Calculated properties

NiAl (space group Pm-3m), in tension along [211], other stresses relaxed; r2SCAN; shortest interatomic distance d(Ni–Ni) at the highest stress for pairs that were neighbours before straining 2.64 Å; largest separation of initially neighboring nickel atoms at the highest stress reached 3.60 Å; shortest interatomic distance d(Al–Al) at the highest stress for pairs that were neighbours before straining 2.64 Å; largest separation of initially neighboring aluminum atoms at the highest stress reached 3.60 Å; shortest Ni–Al bond length at peak stress among bonds present in the unstrained crystal 2.51 Å; maximum Ni–Al bond length at peak stress (bonds as defined in the unstrained crystal) 2.79 Å
Σ3 (55-1)/(117)[1-10] asymmetric tilt grain boundary in fluorite NiSi2; r2SCAN; closest Ni-Ni approach 2.43 Å; d_min(Ni-Si) 2.20 Å; closest Si-Si approach 2.37 Å
tetragonal trinickel phosphide; rev-vdW-DF2; nearest-neighbour Ni-Ni distance 2.422 Å; shortest Ni-P interatomic distance 2.208 Å
tetragonal Ni12P5; rev-vdW-DF2 (remark: has imaginary modes); nearest-neighbour Ni-Ni distance 2.515 Å; shortest Ni-P interatomic distance 2.212 Å
(011) twinning boundary in the MnP-type phase of NiSi; r2SCAN; closest Ni-Ni approach 2.60 Å; d_min(Ni-Si) 2.22 Å; closest Si-Si approach 2.59 Å
L12 trinickel silicide; rev-vdW-DF2; nearest-neighbour Ni-Ni distance 2.469 Å; shortest Ni-Si interatomic distance 2.469 Å